DFT results

Within PBEsol+SOC, the (11-20) surface of Rh2Co3Ni (P3m1) (3.9 Å film) is found to have a density of states within about 0.2 eV of the Fermi energy of 1.634 states/eV per atom, a maximum local spin moment of 1.955 μ_B and a maximum absolute m_orb over all atomic sites of 0.097 μ_B.

Within r2SCAN+SOC, a Hf₃SiN(1 1 0) slab (Cmcm, #63) (slab thickness = 6.4 Å) is found to have a density of states within about 0.2 eV of the Fermi energy of 0.659 states/eV per atom.

a Ti₂In₅(1 0 0) slab (P4/mbm, #127) (slab thickness = 9.9 Å) was studied in v2-sregTM, where its density of states within about 0.2 eV of the Fermi energy equals 0.949 states/eV per atom.

a ZrNiBi(1 1 0) slab (F-43m, #216) (slab thickness = 11.0 Å) was studied in SCAN+rVV10, where its density of states within about 0.2 eV of the Fermi energy equals 0.492 states/eV per atom.

Within N12, the (11-20) surface of NbAu2Ag (R3m) (8.7 Å film) is found to have a density of states within about 0.2 eV of the Fermi energy of 0.660 states/eV per atom.

Within r²SCAN, a Mg₂Ag₃In(10-10) slab (P-3m1, #164) (slab thickness = 16.2 Å) is found to have a density of states within about 0.2 eV of the Fermi energy of 0.292 states/eV per atom.

Within HSE, a (101) film of ZrRh5Al4 (about 9 Å thick (on the ordered crystal's own axes), with Ga for the outermost Al) is found to have a density of states within about 0.2 eV of the Fermi energy of 0.311 states/eV per atom.

Within BEEF-vdW, a Hf₄VN₄(1 0 0) slab (I4/m, #87) (slab thickness = 13.8 Å) is found to have a density of states within about 0.2 eV of the Fermi energy of 0.467 states/eV per atom.

Within v2-sregTM, ordered Sr₀.₇Ca₀.₃ (P-1, #2) is found to have a density of states within about 0.2 eV of the Fermi energy of 1.250 states/eV per atom.

Within r2SCAN+SOC, a ZrPtPdIn(1 1 0) slab (F-43m, #216) (slab thickness = 9.3 Å) is found to have a density of states within about 0.2 eV of the Fermi energy of 0.600 states/eV per atom.

Within HSE, TaRuRhGa (I-4m2, #119) is found to have a density of states within about 0.2 eV of the Fermi energy of 0.217 states/eV per atom and a mean magnitude of the group velocity on the Fermi surface of 7.935 10⁵ m/s.

Within HSE, a (110) surface slab of NbRuRhAl (≈8 Å thick, Al → Ti substitution at the outermost Al sites) is found to have a density of states within about 0.2 eV of the Fermi energy of 0.596 states/eV per atom.

a Sc₄AgZn(1 1 0) slab (P4/mmm, #123) (slab thickness = 4.6 Å) was studied in mBEEF, where its density of states within about 0.2 eV of the Fermi energy equals 1.047 states/eV per atom.

A (311) surface slab of NiSi₂ (≈15 Å thick, Si → Ge substitution at the outermost Si sites) was studied in LDA, where its density of states within about 0.2 eV of the Fermi energy equals 0.201 states/eV per atom.

Within LDA, a CaCu₄Zn₄(1 0 1) slab (I4/m, #87) (slab thickness = 3.8 Å) (remark: doubtful) is found to have a density of states within about 0.2 eV of the Fermi energy of 0.264 states/eV per atom.

AuHf (P4/nmm, #129) was studied in r²SCAN, where its density of states within about 0.2 eV of the Fermi energy equals 0.459 states/eV per atom and its mean magnitude of the group velocity on the Fermi surface equals 5.283 10⁵ m/s.

Within r2SCAN+SOC, a Sr₃RhN₃(0001) slab (P6₃/m, #176) (slab thickness = 5.3 Å) is found to have a density of states within about 0.2 eV of the Fermi energy of 1.175 states/eV per atom.

LiTiTe₂ (P-3m1, #164) was studied in GGA-PBEsol, where its density of states within about 0.2 eV of the Fermi energy equals 0.573 states/eV per atom, its mean magnitude of the group velocity on the Fermi surface equals 3.105 10⁵ m/s, its spin polarization near the Fermi level equals 17.10 % and its maximum local spin moment equals 0.443 μ_B.

Within HSE, MgSc₂Ir (P4/mmm, #123) is found to have a density of states within about 0.2 eV of the Fermi energy of 0.405 states/eV per atom.

Within HSE, a (110) surface slab of MnAu₈Cu₂ (about 8 Å thick, orientation given in the ordered crystal's axes, with silver in place of the outermost gold) is found to have a density of states within about 0.2 eV of the Fermi energy of 0.270 states/eV per atom and a maximum local spin moment of 4.552 μ_B.

a Zr₅NbC₆(0 1 0) slab (C2/m, #12) (slab thickness = 14.7 Å) was studied in optPBE-vdW, where its density of states within about 0.2 eV of the Fermi energy equals 0.298 states/eV per atom.

Within HSE, a NbRhNi(1 0 0) slab (Amm2, #38) (slab thickness = 5.8 Å) is found to have a density of states within about 0.2 eV of the Fermi energy of 0.349 states/eV per atom.

a Ni₇In₃(1 0 0) slab (C2/m, #12) (slab thickness = 13.0 Å) was studied in r²SCAN, where its density of states within about 0.2 eV of the Fermi energy equals 1.038 states/eV per atom.

Within HSE, a Sc₆Sn₂N(1 1 1) slab (Fm-3m, #225) (slab thickness = 20.5 Å) is found to have a density of states within about 0.2 eV of the Fermi energy of 0.856 states/eV per atom.

a PdCuZnAl(1 1 0) slab (P4mm, #99) (slab thickness = 8.6 Å) was studied in GGA-PBEsol, where its density of states within about 0.2 eV of the Fermi energy equals 0.340 states/eV per atom.

Within GAM, Ca2Ag (P-62m) (remark: doubtful) is found to have a density of states within about 0.2 eV of the Fermi energy of 0.657 states/eV per atom.

The (110) surface of Ti4IrCu (P4/mmm) (6.4 Å film) was studied in LDA, where its density of states within about 0.2 eV of the Fermi energy equals 1.459 states/eV per atom.

Within GGA-PBEsol, the (110) surface of Y5PdIn4 (P4/mmm) (5.0 Å film) is found to have a density of states within about 0.2 eV of the Fermi energy of 0.902 states/eV per atom.

an InPd₄Sb₃(0 1 0) slab (Imm2, #44) (slab thickness = 5.6 Å) was studied in r²SCAN (remark: doubtful), where its density of states within about 0.2 eV of the Fermi energy equals 0.864 states/eV per atom.

A (100) surface slab of Sc₄Ga₂O (about 8 Å thick, orientation given in the ordered crystal's axes, with yttrium in place of the outermost scandium) was studied in HISS, where its density of states within about 0.2 eV of the Fermi energy equals 0.425 states/eV per atom.

Within r²SCAN, the (100) surface of D022 MoNi3 (I4/mmm) (5.3 Å film) is found to have a density of states within about 0.2 eV of the Fermi energy of 1.084 states/eV per atom.

The (001) surface of SrPd4Si2 (P42/mnm) (5.6 Å film) was studied in r²SCAN, where its density of states within about 0.2 eV of the Fermi energy equals 0.370 states/eV per atom.